Calculated properties

non-crystalline In-Ga oxide of metal composition In:Ga = 1:5, O atom (neighbours Ga at 1.84 Å (which has 4 O), Ga at 1.86 Å (4 O), In at 2.39 Å (4 O); 4.26 Å from the defect) at an O vacancy holding one H (charge 0; as H on metal; the missing O was bonded to 3 Ga; nearest metals Ga at 1.8 Å, Ga at 1.8 Å, Ga at 2.4 Å, Ga at 3.4 Å and Ga at 3.5 Å) | HSE06 on r²SCAN geometries (remark: not checked against measurements; a learned potential made the glass; this form is never the stable one in HSE06) | ¹⁷O isotropic hfcc: -96.0 MHz | ¹⁷O hyperfine principal value (smallest in magnitude): -86.0 MHz | ¹⁷O HFC tensor principal value of intermediate magnitude: -86.0 MHz | principal value of A(¹⁷O) with the largest magnitude: -117 MHz